Computed values

EuO2H2Br (P2_1/m) by the free ion's multiplets => theoretical free-ion effective moment per f ion at 300 K 3.1 Bohr magnetons
Heusler AlTiCu2 by r2SCAN meta-GGA => shear modulus 67 GPa, modulus of elasticity in tension 175 GPa
FeMnO4 (P312) by r2SCAN meta-GGA => theoretical density 5.31 g/cm³, energy relative to the most stable decomposition products 53 meV/atom, atomization energy per atom 4.87 eV per atom, DOS at E_F 0.35 per eV per atom
Na2TaNbO6 (R3) by r2SCAN meta-GGA => average volume per atom 12.8 Å³/atom